Calculations on a neutral Co-on-Al antisite defect (next to 3 Al, 12 Co and 1 Nb) in Al$_2$Co$_8$NbTa (P3m1, #156) (36 atoms per supercell) with DFT-r2SCAN yield an average nearest-neighbor outward relaxation at the defect site of -0.026 Å and a max. displacement of host atoms of 0.138 Å. Calculations on Y incorporated on the Sc sublattice in Au$_2$ScZn (Fm$\bar{3}$m, #225) (1 out of 8) with DFT-PBEsol yield a D(E) averaged from about 0.4 eV below to about 0.4 eV above E$_F$ of 0.465 states/eV per atom. Calculations on Br incorporated on the Te sublattice (site 4 of 5) in Cd$_4$MgTe$_5$ (R3m, #160) (1 out of 20) with DFT-HSE06 yield a computed largest energy gap near the Fermi level of 1.371 eV and a computed gap between the highest occupied and lowest unoccupied levels of 0.000 eV. With HSE12s, we obtain for the Al$_4$Cu$_2$Ir$_2$Ru (100) surface (I$\bar{4}$m2, #119) (thickness t = 8.1 Å) a D(E) averaged from about 0.2 eV below to about 0.2 eV above E$_F$ of 0.343 states/eV per atom. With PBEsol+DMFT, we obtain for a neutral Al-on-Ni antisite defect in AlCoFeNi (F$\bar{4}$3m, #216) (32 atoms per supercell) a maximum long-time d-shell magnetic moment in the paramagnetic phase of 2.465 μ_B and a largest equal-time local magnetic moment of any d shell of 2.688 μ_B. Calculations on a neutral Ag-on-Hf antisite defect in AgHfPd$_2$ (P4/mmm, #123) (32-atom cell, μ$_i$ = μ$_i$(pure element)) with PET-OMat-S (machine-learned potential) yield a defect formation enthalpy ΔH$_f$ of 1.4 eV. Calculations on Lu incorporated on the Zr sublattice in 1T-zirconium ditelluride (P$\bar{3}$m1, #164) (1 out of 9) with OFR2 yield a D(E) averaged from about 0.4 eV below to about 0.4 eV above E$_F$ of 0.241 states/eV per atom. With r2SCAN+rVV10, we obtain for the AgRuScY (110) surface (P4mm, #99) (thickness t = 11.7 Å) (remark: doubtful: it includes the strain energy of another functional's geometry) a surface energy γ of 1.6 J m-2. Calculations on CdZn2S2Te (P3m1) with DFT-HSE06 yield a computed largest energy gap near the Fermi level of 1.207 eV and a computed gap between the highest occupied and lowest unoccupied levels of 1.207 eV. Calculations on a neutral Mg vacancy defect in MgSSeZn (P6$_3$mc, #186) (32 atoms per supercell) with DFT-r2SCAN yield an average nearest-neighbor outward relaxation at the defect site of -0.003 Å and a max. displacement of host atoms of 0.106 Å. Calculations on a neutral Hf vacancy defect (site 1 of 2) in GeHf$_3$O$_8$ (P2/m, #10) (24 atoms per supercell) with vdW-DF-cx yield a total spin magnetic moment of the cell of 4 μ_B and a largest on-site spin moment of 0.693 μ_B. With DFT-r2SCAN, we obtain for AgCd$_4$CuGa$_2$Se$_8$ (Pm, #6) a formation energy of -0.6 eV/atom. Calculations on Bi$_4$SSe$_3$Te$_2$ (Cm, #8) with PBEsol+D3(BJ) (remark: doubtful: it includes the strain energy of another functional's geometry) yield an enthalpy of mixing ΔH$_{mix}$ from the Cm end members Bi$_4$STe$_5$ and Bi$_4$SSe$_5$ of 7.655 meV per atom. Calculations on Ta incorporated on the vanadium sublattice (site 3 of 3) in CSi$_6$V$_{10}$ (P$\bar{3}$1m, #162) (1 out of 20) with r2SCAN+SOC yield a substitution energy of -0.2 eV. With PET-OMat-S (machine-learned potential), we obtain for La$_3$SrZn$_2$ (P4/mmm, #123) a K$_0$ of 27 GPa. With DFT-r2SCAN, we obtain for a neutral In vacancy defect in As$_3$Ga$_3$InSb (R3m, #160) (32-atom cell, μ$_i$ = μ$_i$(pure element)) a defect formation enthalpy ΔH$_f$ of 1.0 eV.